First-principles data

Task: estimate the r2SCAN meta-GGA result for orthorhombic Hf2CoGe in No. 38.
Answer: Fermi-level DOS including spin-orbit effects 0.51 per eV per atom

Q: What does r2SCAN meta-GGA give for orthorhombic ordered Ta0.9375Nb0.0625 in No. 65?
A: The Fermi-level DOS including spin-orbit effects is 1.30 per eV per atom and the binding energy per atom relative to free atoms (SOC included) is 7.44 eV/atom.

Task: estimate the r2SCAN meta-GGA result for Sr2Pt3ZnSb4 in P-4m2.
Answer: Fermi-level DOS including spin-orbit effects 0.30 per eV per atom

Q: What does r2SCAN meta-GGA give for orthorhombic Sr2NiPt2 in No. 71?
A: The Fermi-level DOS including spin-orbit effects is 0.42 per eV per atom.

Task: estimate the r2SCAN meta-GGA result for orthorhombic Mg4BiSbN in No. 63.
Answer: Fermi-level DOS including spin-orbit effects 0.23 per eV per atom

Q: What does r2SCAN meta-GGA give for ScPtAu2 in P4mm?
A: The Fermi-level DOS including spin-orbit effects is 0.27 per eV per atom.

Q: What does r2SCAN meta-GGA give for type-I clathrate Ba4Au3Si20?
A: The Fermi-level DOS including spin-orbit effects is 0.34 per eV per atom.

Task: estimate the r2SCAN meta-GGA result for Sr2In3Sn2 in C2/m.
Answer: Fermi-level DOS including spin-orbit effects 0.28 per eV per atom

Q: What does r2SCAN meta-GGA give for hexagonal NiPtGa in No. 194?
A: The Fermi-level DOS including spin-orbit effects is 0.32 per eV per atom.

Q: What does r2SCAN meta-GGA give for hexagonal Sc6NiSb2 in No. 189?
A: The Fermi-level DOS including spin-orbit effects is 0.67 per eV per atom.

Task: estimate the r2SCAN meta-GGA result for tetragonal Hf2Ni2Ir2ZnAl in No. 115.
Answer: Fermi-level DOS including spin-orbit effects 0.47 per eV per atom and binding energy per atom relative to free atoms (SOC included) 5.60 eV/atom

Task: estimate the r2SCAN meta-GGA result for orthorhombic Y2InSn3 in No. 65.
Answer: Fermi-level DOS including spin-orbit effects 0.42 per eV per atom

Q: What does r2SCAN+rVV10 give for Sr3Ni2Sb4 in C2/m?
A: The Fermi-level DOS including spin-orbit effects is 0.27 per eV per atom.

Q: What does r2SCAN meta-GGA give for orthorhombic Ca2Pt4Zn3 in No. 64?
A: The Fermi-level DOS including spin-orbit effects is 0.33 per eV per atom and the binding energy per atom relative to free atoms (SOC included) is 4.03 eV/atom.

Q: What does r2SCAN meta-GGA give for trigonal Pd7Pt2 in No. 162?
A: The Fermi-level DOS including spin-orbit effects is 1.72 per eV per atom.

Q: What does r2SCAN meta-GGA give for tetragonal BaMgAu2Sn in No. 119?
A: The Fermi-level DOS including spin-orbit effects is 0.46 per eV per atom.

Task: estimate the r2SCAN meta-GGA result for Hf2AlB6 in P6/mmm.
Answer: Fermi-level DOS including spin-orbit effects 0.15 per eV per atom and binding energy per atom relative to free atoms (SOC included) 6.52 eV/atom

Task: estimate the r2SCAN+rVV10 result for hexagonal LaAuSb in No. 194.
Answer: Fermi-level DOS including spin-orbit effects 0.04 per eV per atom

Task: estimate the r2SCAN meta-GGA result for tetragonal ZrPdAu in No. 107.
Answer: Fermi-level DOS including spin-orbit effects 0.38 per eV per atom

Q: What does r2SCAN meta-GGA give for tetragonal VWMo2 in No. 123?
A: The Fermi-level DOS including spin-orbit effects is 0.45 per eV per atom.

Q: What does r2SCAN meta-GGA give for orthorhombic Sr4AlSn3 in No. 25?
A: The Fermi-level DOS including spin-orbit effects is 0.27 per eV per atom.

Task: estimate the r2SCAN meta-GGA result for TaMn3 in P3m1.
Answer: Fermi-level DOS including spin-orbit effects 0.63 per eV per atom and binding energy per atom relative to free atoms (SOC included) 4.35 eV/atom

Task: estimate the r2SCAN+rVV10 result for monoclinic Y6Te3SeS2 in No. 12.
Answer: Fermi-level DOS including spin-orbit effects 0.30 per eV per atom

Task: estimate the r2SCAN meta-GGA result for monoclinic Au4ZnAl in No. 15.
Answer: Fermi-level DOS including spin-orbit effects 0.26 per eV per atom

Q: What does r2SCAN meta-GGA give for tetragonal Sr2ScAu4Ga3 in No. 115?
A: The Fermi-level DOS including spin-orbit effects is 0.46 per eV per atom.

Task: estimate the r2SCAN+rVV10 result for SrPdAgSb2 in I-4m2.
Answer: Fermi-level DOS including spin-orbit effects 0.24 per eV per atom

Q: What does r2SCAN meta-GGA give for tetragonal Y2TiPt4Al3 in No. 115?
A: The Fermi-level DOS including spin-orbit effects is 0.69 per eV per atom and the binding energy per atom relative to free atoms (SOC included) is 5.56 eV/atom.

Q: What does r2SCAN meta-GGA give for tetragonal In8Ga3Sn4 in No. 115?
A: The Fermi-level DOS including spin-orbit effects is 0.42 per eV per atom.

Task: estimate the r2SCAN meta-GGA result for tetragonal Ag2ZnSbS4 in No. 82.
Answer: Fermi-level DOS including spin-orbit effects 0.30 per eV per atom

Task: estimate the r2SCAN meta-GGA result for monoclinic Sc6AsTe3Se2 in No. 12.
Answer: Fermi-level DOS including spin-orbit effects 0.49 per eV per atom

Task: estimate the r2SCAN meta-GGA result for trigonal IrPd7Pt4 in No. 164.
Answer: Fermi-level DOS including spin-orbit effects 1.55 per eV per atom

Task: estimate the r2SCAN meta-GGA result for orthorhombic CoSnAs in No. 31.
Answer: Fermi-level DOS including spin-orbit effects 0.58 per eV per atom